Simulation summary

compound  system  functional  remark  result
freestanding (001)-oriented antipolar Pbca Hf0.5Zr0.5O2 thin film with a thickness of 6 cation layers  indexed on a 10.0 × 5.2 × 5.1 Å cell, Hf and Zr in alternate planes, bare, doped with 1 La for Hf and 1 interstitial H per 53 Å² cell, dopants in the second cation layer  r2SCAN+rVV10  not checked against measurements  mean effective coordination number of La 6.5; mean bond length of La 2.460 Å; mean Bader charge of La 2.19 e; shortest distance from La to H 3.21 Å; mean change in the bond vectors far from the dopants 0.03 Å
substrate-free ZrO2 film 6 cation layers thick, cut parallel to the (101) plane of the tetragonal P42/nmc crystal  Miller indices referred to the 3.6 × 3.6 × 5.2 Å cell, 2 H2O per face, 2 La_Zr + 1 V_O per 45 Å² surface cell, dopants in the middle layers  r2SCAN+rVV10  not checked against measurements  mean effective coordination number of La 7.75; mean bond length of La 2.441 Å; mean Bader charge of La 2.15 e; shortest distance from La to La 3.82 Å; shortest distance from La to O vacancy 4.02 Å; mean change in the bond vectors far from the dopants 0.14 Å